Calculated properties

GaAlAs2 (P-4m2) at a substitutional Be doping level of 1.4×10²¹/cm³ (12.5% of Ga positions), ordered alloy, neutral dopants in a periodic supercell, undoped r2SCAN lattice parameters, without SOC by LAK on r2SCAN geometries (remark: the same calculation in HSE06 missed its lab check) -> optical band gap widening 0.362 eV, m*h,opt 0.532 m0, unscreened plasma frequency 1.88 eV
NiSi (space group #62), randomly distributed substitutional Ir on Ni sites, c = 12.0/100 per lattice site, or 24% relative to Ni sites only by DFT (PBEsol) -> d_min(Ir–Ir) 2.75 Å, d_min(Ir–Ni) 2.65 Å, d_min(Ir–Si) 2.30 Å, d_min(Ni–Ni) 2.61 Å, d_min(Ni–Si) 2.20 Å, d_min(Si–Si) 2.56 Å
bixbyite Y2O3, Si_{Y}-F_{O} complex, charge +2, C1 symmetry, atom: the defect's Si, with 4 O as neighbours by r2SCAN meta-GGA -> highest local vibrational mode (LVM) frequency with only this atom allowed to move 601 1/cm, middle principal Einstein frequency of the atom with the rest of the lattice held fixed 589 1/cm, Einstein wavenumber along the softest principal axis (all other atoms fixed) 555 1/cm
wurtzite AlN (space group P63mc), Be on Al's site next to Ca on Al's site, charge -1, spin 1/2, about C1 symmetry, nucleus: N with 1 Be at 1.79 Å, 2 Al at 1.90 to 1.92 Å and 1 Ca at 2.21 Å, with the most spin by HSE06 hybrid DFT -> local p-channel spin population (PAW-sphere projection) 0.494 electrons